[CAM-B3LYP] InAl2P2Bi (space group I-4m2, tetragonal), constrained to the InAl2P2Sb lattice: theoretical band gap Eg = 3.99 eV